DFT results

When GeBiSbTe4 (Pm) is calculated with MS1 (remark: doubtful: it includes the strain energy of another functional's geometry), the formation energy is -0.11 eV/atom.